Compound & Space group & Case & Theory & Result \\
\hline
MgHfGa2 & P4/mmm & - & r2SCAN meta-GGA & volume 17 Å³/atom \\
CdHgSTe & #160 & under biaxial strain of -1.2% in the (10-10) plane & Stillinger-Weber (force field) & energy relative to the unstrained cell 2.181 meV/atom; mean in-plane stress, positive in tension -1.012 GPa \\
Al3CuY2 & #8 & - & HSE06 hybrid DFT & bulk modulus 78 GPa \\
Sc4GeO8 & C2/m & - & r2SCAN meta-GGA & density 4.074 g/cm³; mean distance to the nearest neighbour 1.967 Å; lattice constant b 3.093 Å; lattice constant c 9.903 Å; β of the conventional cell 123.8 °; mean distance from the Sc site to its first shell of neighbours 2.091 Å \\